Computed values

BaPtAl2 (Cmcm), (001) surface, 11.0 Å film by rev-vdW-DF2 → calculated band-gap energy 0.00 eV
zinc silicate (Zn₂SiO₄) (I4̄2d, tetragonal) by HSE06 → calculated largest energy gap near the Fermi level 4.736 eV, calculated energy gap between occupied and unoccupied states 4.736 eV; vs measured: Zn2SiO4 (willemite, R-3): band gap = 5.4 eV
CuIr₂Nb(100) surface (I4/mmm, tetragonal), 7.9 Å thick layer by HSE06 → calculated band-gap energy 0.00 eV
AgAsO3 (C2/m), (110) surface, 16.3 Å film by HSE06 → EA 4.93 eV
NaBTiO4 (I-4), (100) surface, 4.9 Å film by r²SCAN → mean nearest-neighbour (NN) spacing 1.633 Å, distance between the top and bottom atomic planes of the slab 3.344 Å, closest atom–atom distance 1.444 Å
vacancy-ordered double perovskite rubidium hafnium chloride, Ta incorporated on the Hf sublattice, 1 in every 4 substituted by r²SCAN → net spin magnetization integrated over the cell 1 μ_B, largest atomic spin magnetic moment 0.646 μ_B
Sn₃Ge₇Si₂ (Cm, monoclinic), neutral vacant Ge site (site 5 of 7), supercell size: 36 atoms, reference: pure elements by r²SCAN → formation enthalpy 2.34 eV
InCa₃N₃(001) surface (Cmcm, orthorhombic), 7.5 Å thick layer by HISS → EA 2.71 eV